Within r²SCAN, ScSbO3 (space group R-3) is found to have a bulk modulus B0 of 29 GPa.
Within r²SCAN, dilute-limit O incorporation in rhombohedral ThYN2 (space group R-3m, no. 166) is found to have a heat of solution of oxygen on the nitrogen sublattice of -5.94 eV, a ΔH_sol(O on N site) at saturation of 0.42 eV and a change in supercell volume on replacing one nitrogen atom with oxygen of -2.5 Å^3.
Within MS2, interstitial O in Nb5Ge3 (space group I4/mcm) (remark: in a cell of 16 atoms) is found to have an O–host binding energy for a single guest atom of 1.80 eV and a relaxation volume of one O interstitial of 10.1 Å^3.
The (111) surface plane of tetragonal Sn3Pt2Mg (space group P42/mcm, no. 132) (slab: large) was studied in the study of adsorption in BEEF-vdW (on RPBE's structures), where its BEEF-vdW error estimate for E_ads(O) equals 0.38 eV, its σ(E_ads) of CO from the BEEF-vdW ensemble equals 0.12 eV and its BEEF-vdW ensemble uncertainty in the adsorption energy difference between O and CO equals 0.41 eV.
Within r²SCAN+rVV10, NaSr2Nb3Ru8Sn5 (space group P4/mmm) is found to have a bulk modulus B0 of 66 GPa.
Within r²SCAN, the (111) surface plane of tetragonal Ni2LaAs2 (space group P4/nmm, no. 129) (nonmagnetic calculation) is found to have a workfunction of 3.97 eV.
rhombohedral Ta4TiN3 (space group R-3m, no. 166) was studied in r²SCAN, where its rigidity modulus equals 124 GPa and its Young's modulus of elasticity equals 326 GPa.
Within r²SCAN, the (0001) surface of NaTi12B6N6S6 (space group P-62m) is found to have a surface energy per unit area of 0.32 J m⁻².
orthorhombic SnCaO3 (space group Pnma, no. 62) (ion: O, by: vacancy, directions: 3) was studied in HSE06 (on a learned potential's structures, which DFT didn't relax again where its forces were small, with any size correction from that potential's own relaxations, and in HSE06's lattice), where its activation energy for oxygen migration in all three dimensions by the vacancy mechanism, calculated with HSE06 equals 0.69 eV.
Within r²SCAN, hexagonal BeLiSb (space group P63mc, no. 186) is found to have a rigidity modulus of 53 GPa and a Young's modulus of elasticity of 122 GPa.
A N_O center in trigonal GaAs3O6 (space group P31c, no. 159) was studied in r²SCAN+rVV10, against HSE06's band edges (remark: relaxed again to an a axis 7% shorter than its try's), where its acceptor transition level relative to the valence band maximum equals 1.92 eV, its trap depth of the deepest defect level, relative to the nearest band edge equals 1.92 eV, its acceptor-related photoluminescence band maximum ħω_max equals 1.88 eV and its classical carrier capture barrier ΔEb equals 1.20 eV.
ScGe (space group Cmcm) (face: (0 1 0)) was studied in r²SCAN, where its area fraction of {010} facets in the Wulff shape equals 24 %.
Li2HgIn2S5 (space group Cm) was studied in HSE06, where its calculated energy gap equals 2.18 eV.
monoclinic V3GaO8 (space group Cm, no. 8) was studied in r²SCAN+U+rVV10, where its D_calc equals 4.30 g/cm³ and its energy above the convex hull of competing phases equals 41 meV/atom.
The (11-20) surface plane of rhombohedral AlZnAsSe (space group R3m, no. 160) was studied in r²SCAN+rVV10, where its VBM depth below vacuum equals 5.79 eV.
Within HSE06, cubic Rh2O3 (space group Ia-3, no. 206) is found to have a calculated smallest valence-to-conduction band separation at the same k-point of 2.02 eV. Experiment gives Rh2O3 (III, Pbca) a band gap of 1.2 eV.